Sc2SeS in R3m by DFT (r2SCAN) -> number of 3d electrons per scandium atom in filled states 2.0, occupied Sc 3d band centre relative to E_F -3.30 eV, number of 4p electrons per selenium atom in filled states 4.7, occupied Se 4p band centre relative to E_F -4.63 eV, number of 3p electrons per sulfur atom in filled states 4.7, occupied S 3p band centre relative to E_F -5.81 eV
Nb10Si3B3 in Fmm2 by DFT (r2SCAN) -> number of 4d electrons per niobium atom in filled states 4.2, occupied Nb 4d band centre relative to E_F -2.21 eV, number of 3p electrons per silicon atom in filled states 2.8, occupied Si 3p band centre relative to E_F -3.33 eV, number of 2p electrons per boron atom in filled states 2.5, occupied B 2p band centre relative to E_F -3.08 eV
GaRh5Ti2 in Pbam by DFT (r2SCAN) -> number of 3d electrons per titanium atom in filled states 2.7, occupied Ti 3d band centre relative to E_F -2.63 eV, number of 4d electrons per rhodium atom in filled states 8.3, occupied Rh 4d band centre relative to E_F -2.83 eV, number of 4s electrons per gallium atom in filled states 1.1, occupied Ga 4s band centre relative to E_F -7.48 eV
Hf3La4O12 in P-1 by DFT (r2SCAN) -> number of 5d electrons per lanthanum atom in filled states 1.1, normalized first moment of the occupied La 5d projected density of states about the VBM -2.32 eV, number of 4f electrons per lanthanum atom in filled states 0.2, normalized first moment of the occupied La 4f projected density of states about the VBM -1.27 eV, number of 5d electrons per hafnium atom in filled states 1.7, normalized first moment of the occupied Hf 5d projected density of states about the VBM -2.73 eV
AcCu2GeSi in I4mm by DFT (r2SCAN) -> number of 4s electrons per germanium atom in filled states 1.4, occupied Ge 4s band centre relative to E_F -8.77 eV, number of 4p electrons per germanium atom in filled states 3.1, occupied Ge 4p band centre relative to E_F -2.99 eV, number of 3p electrons per silicon atom in filled states 3.1, occupied Si 3p band centre relative to E_F -3.11 eV
Cu2AgNaF8 in I-4 by r2SCAN+U -> number of 4d electrons per silver atom in filled states 9.3, normalized first moment of the occupied Ag 4d projected density of states about the VBM -2.08 eV, number of 3d electrons per copper atom in filled states 9.0, normalized first moment of the occupied Cu 3d projected density of states about the VBM -3.67 eV, number of 2p electrons per fluorine atom in filled states 5.6, normalized first moment of the occupied F 2p projected density of states about the VBM -2.89 eV
Co4ScB in P6/mmm by DFT (r2SCAN) -> number of 3d electrons per scandium atom in filled states 1.9, occupied Sc 3d band centre relative to E_F -2.43 eV, number of 3d electrons per cobalt atom in filled states 7.8, occupied Co 3d band centre relative to E_F -2.70 eV, number of 2p electrons per boron atom in filled states 2.8, occupied B 2p band centre relative to E_F -4.41 eV
IrRu2LaB2 in Cmmm by DFT (r2SCAN) -> number of 4d electrons per ruthenium atom in filled states 7.2, occupied Ru 4d band centre relative to E_F -2.40 eV, number of 2p electrons per boron atom in filled states 2.4, occupied B 2p band centre relative to E_F -3.99 eV